First-principles data

crystal; case; theory; Si···Cl distance in the TS, shorter of the two bonds that form [Å]; transition-state Si-Cl distance, longer of the two bonds made [Å]; scissile Cl–Cl bond length in the transition-state geometry [Å]; scissile Si–Si bond length in the transition-state geometry [Å]
(100) silicon with a 2×1 dimer reconstruction and every dimer atom singly Cl-terminated; "etch step (*O)2(*SiCl)SiCl + Cl2(g) → (*O)2SiCl2 + *SiCl2 (Cl2 breaking the Si-Si dimer bond; O inserted in two of its back bonds), lateral cell size: 1.18 nm²"; r²SCAN+rVV10; 2.80; 4.28; 2.12; 2.62